Simulation summary

* fluorinated (-111) surface of monoclinic HfO2 with 18.3 F atoms per nm², surface F atom (bonded to Hf; 0.4 Å below the adsorbate-free surface's top heavy atom; one of 2 alike) beside intact adsorbed acetone, θ = 0.76 nm⁻²: HSE06 ΔSCF on r²SCAN+rVV10 geometries (remark: its lab check passed, but had no case like this; the surface is metastable, as it has a lower form; a bond of the surface opens) F 1s BE (vs. E_vac of the adsorbate-free surface, one-point calibration to experiment) 691.17 eV
* unfunctionalized (0001) face of hexagonal La2O3, F atom (in C4F3; bonded to C; F-C 1.33 Å) of reacted hexafluorobutadiene (split into 3 × F (on La) and C4F3 (on La and O)), θ = 0.83 nm⁻²: PBEsol ΔSCF on r²SCAN+rVV10 geometries (remark: its lab check passed, but had no case like this; other products may be lower; a little less sure, as it converged slowly) F 1s BE (vs. E_vac of the adsorbate-free surface, one-point calibration to experiment) 692.62 eV
* clean (-111) face of ZrO2 in the monoclinic phase, F atom (bonded to Si, and to Zr of the surface; F-Si 1.80 Å, F-surface Zr 2.22 Å) of intact adsorbed SiF4, θ = 0.75 nm⁻²: r²SCAN ΔSCF on r²SCAN+rVV10 geometries (remark: its lab check passed, but had no case like this; at best metastable, as a reacted form is lower) F 1s BE (vs. E_vac of the adsorbate-free surface, one-point calibration to experiment) 690.55 eV
* clean AlN(10-10) slab, F atom (bonded to Al of the surface) of reacted hexafluoroacetylacetone (enol) (split into C5H2F5O2 (on Al and N) and F (on Al)), θ = 1.08 nm⁻²: HSE06 ΔSCF on r²SCAN+rVV10 geometries (remark: its lab check passed, but had no case like this; other products may be lower) F 1s BE (vs. E_vac of the adsorbate-free surface, one-point calibration to experiment) 688.55 eV